Computed values

Crystal & Space group & Case & Functional & Result & measured \\
\hline
chlorargyrite (AgCl) & - & - & HSE06 hybrid DFT & theoretical widest gap near the Fermi level 2.412 eV; theoretical gap between filled and empty levels 2.412 eV & band gap 3.2 eV (298 K) \\
RhNiCu4 & P4/mmm & - & HSE06 hybrid DFT & theoretical band gap 0.00 eV & - \\
GdMn2Si2(100) surface & I4/mmm & 7.7 Å film & PBEsol+DMFT & largest lasting moment of a d shell in the paramagnet 2.937 μB; largest instantaneous moment of a d shell 3.208 μB & - \\
Cd5STeSe3 & Cm & - & r2SCAN meta-GGA & density of states within about 0.4 eV of the Fermi level 0.133 states/eV per atom & - \\
LaFI2 & - & barium-for-lanthanum substitution (Ba_La) in a sheet, 1 in 9 & DFT (PBEsol) & substitution energy 1.97 eV & - \\
Y4Zn3Al & Pmmm & - & HSE06 hybrid DFT & density of states within about 0.4 eV of the Fermi level 0.578 states/eV per atom & - \\
CaPdNiP2 & I-4m2 & - & HISS & density of states within about 0.2 eV of the Fermi level 0.300 states/eV per atom & - \\
Sc3BiTe2 & - & (001) film, about 12 Å thick (on the ordered crystal's own axes) & HSE06 hybrid DFT & work function 3.16 eV & - \\